Computed values

According to HSE06's gap, shifted by Allen-Heine-Cardona theory (r²SCAN) and a learned potential's expansion (of a structure that only it relaxed), tetragonal Ga₂SiTe in #122 has a renormalised energy gap at room temperature based on r2SCAN phonons of 1.31 eV.
According to r²SCANh, trigonal Zn₈HfGe₇Te₈O₄₈ in #149 has a calculated band gap of 3.75 eV.
According to r²SCAN, β-AgGaO₂(210) has a surface energy γ of 1.02 J/m^2.
At the HSE level, orthorhombic Ti₂Sn₃O₁₀ in #35 shows a net magnetic moment μ of 0.00 μB per atom.